Calculated properties

[r2SCAN-D4//PBE0-D3(BJ)] gas-phase reaction GeCl3(OEt) → GeHCl3 + MeCHO (remark: not checked against measurements): single-step barrier height in enthalpy at 298 K = 256.0 kJ mol⁻¹
[PBE0-D3(BJ)//ωB97X-D3(BJ)] gas-phase protolysis Ru(CH3)Cp(CO)2 + N2H4 → Ru(NH2NH)Cp(CO)2 + CH4 (remark: the same calculation in ωB97M-V missed its lab check on activation energies): enthalpy barrier at 298 K with respect to the free reactants on the singlet potential energy surface = 159.2 kJ mol⁻¹
[optB88-vdW//PBE0-D3(BJ)] gas-phase reaction SiI3N(CH3)2 → CH3NCH2 + SiHI3 (remark: the same calculation in ωB97M-V missed its lab check on main-group barriers): activation enthalpy of an individual reaction step at 298 K = 260.9 kJ mol⁻¹
[RPBE//PBE0-D3(BJ)] gas-phase reaction Si2Cl6 → SiCl4 + SiCl2 (remark: the same calculation in ωB97M-V missed its lab check on main-group barriers): activation enthalpy of an individual reaction step at 298 K = 175.1 kJ mol⁻¹